Compound  Space group  System  experiment  Functional  Result
Cu2MnCl4  I-4  -  -  r²SCAN+U  crystallographic density Dx 2.95 g/cm3
Sr2FeScO5  Ima2, orthorhombic  -  -  r²SCAN+U  calculated bandgap energy 3.0 eV
La3Co2Sn7  Cmmm, orthorhombic  -  -  PBE  G 36.9 GPa; Young's modulus (Y) 95 GPa
HfCoGa  P-62m  -  -  r2SCAN  G 78 GPa; Young's modulus (Y) 200 GPa
Cs3Ni2I7  I4/mmm, tetragonal  -  -  r²SCAN+rVV10  crystallographic density Dx 5.06 g/cm3; decomposition energy (negative if stable) 54 meV/atom; cohesive energy 2.88 eV/atom
BaCaCoN2  C2/m  -  -  r2SCAN  ΔHf -0.7 eV/atom
Sc3RuC4  Immm, orthorhombic  -  -  PBE  ΔHf -0.5 eV/atom
FeV2Se4  I-4m2, tetragonal  -  -  r²SCAN+rVV10  largest atomic magnetic moment 3.50 μ_B; μ_0M_s 0.00 T; abs((N_↑ − N_↓)/(N_↑ + N_↓)) at EF 99 %; lowest energy among non-FM spin configurations, referenced to FM -85 meV per magnetic atom
barium sulphate (BaSO4)  I4_1/amd, tetragonal  -  BaSO4 (Pnma): formation enthalpy = -1473.2 kJ/mol, or -2.5448 eV/atom (298 K)  r2SCAN  ΔHf -2.4 eV/atom
BaCuScTe3  Cmcm, orthorhombic  -  -  r²SCAN+rVV10  ΔHf -1.4 eV/atom
Hf2Zr2Zn3  P6/mmm, hexagonal  -  -  r2SCAN  crystallographic density Dx 9.42 g/cm3; decomposition energy (negative if stable) 46 meV/atom; cohesive energy 4.30 eV/atom; total DOS at the Fermi energy 0.97 per eV per atom
Ca3SnN  Pm-3m  -  -  PBE  volume 24 A^3/atom
orthorhombic silicon diphosphide  Pbam, orthorhombic  -  -  r²SCAN+rVV10  net magnetization 0.0 μB/atom
Sr4Be3Si5  P-6m2, hexagonal  NM calculation  -  r2SCAN  G 55 GPa; Young's modulus (Y) 128 GPa
NaTa2O4Cl3  I4/mmm, tetragonal  -  -  HSE06  calculated bandgap energy 3.6 eV
HfB4  P4/mbm  -  -  PBE  ΔHf -0.3 eV/atom
CsAlTiS4  I-4, tetragonal  -  -  r²SCANh  ΔHf -1.5 eV/atom
RbMnS2  C2/m  -  -  PBE  net magnetization 0.0 μB/atom
RbTlSeO3  P-3, trigonal  -  -  r2SCAN  net magnetization 0.0 μB/atom
SrAl2C2  Pnma, orthorhombic  -  -  r2SCAN  net magnetization 0.0 μB/atom
Ag5Cu3S4  P2/m, monoclinic  -  -  r²SCANh  ΔHf -0.2 eV/atom
RbP2N3S  Pma2, orthorhombic  -  -  r²SCAN+rVV10  G 40 GPa; Young's modulus (Y) 99 GPa
defect chalcopyrite CdAl2S4  I-4  -  band gap = 4.2 eV (tetragonal, approximate)  DD-r²SCANH with spin-orbit coupling  calculated bandgap energy 4.7 eV
antifluorite diiridium phosphide  -  -  density = 16.163 g/cm³ (x-ray)  r2SCAN  crystallographic density Dx 16.16 g/cm3; cohesive energy 6.35 eV/atom; total DOS at the Fermi energy 0.25 per eV per atom